First-principles data

NH$_{2}$ on the (211) surface of rhodium precovered with 9.4 NH species per nm², cell cross-section 1.07 nm^2 | rev-vdW-DF2 | shortest adsorbate-to-substrate N–Rh bond distance 2.03 Å | r$_{max}$(N–H), adsorbate-internal bonds 1.03 Å